Computed values

With DFT-HSE06, we obtain for 2H-BaCoO₃ a HSE06 band gap of 2.70 eV.
With DFT-PBE, we obtain for SiB₂O₄F₂ (space group I-42d) a ΔHf of -2.63 eV per atom.
Calculations on Cs₄NiO₂Cl₃ (space group P2₁/m) with r2SCAN+U yield a calculated electronic band gap of 1.96 eV.
Calculations on kappa-Co₃AlC with DFT-r2SCAN yield a theoretical density of 6.97 g/cm3, an energy relative to the most stable decomposition products of 111 meV/atom, a cohesive energy (E_coh) of 5.18 eV per atom and a N(EF) of 0.35 per eV per atom.
Calculations on Se (space group C2/c) with DFT-PBE yield a net magnetic moment μ of 0.00 μ_B/atom.
With r2SCAN+U, we obtain for NiGaVO₅ (space group C2/c) a volume of 11.7 Å3/atom.
Calculations on Ca₅Sn₃ (space group I4/mcm) with DFT-PBE yield a volume of 32.2 Å3/atom.
With r2SCAN+U, we obtain for NiO(OH) (space group Pmn2₁) a maximum magnetic moment on an individual atom of 1.17 μ_B, a Js of 0.39 T, an absolute spin polarisation at the Fermi level of 100 % and a lowest energy among non-FM spin configurations, referenced to FM of 56 meV per magnetic atom.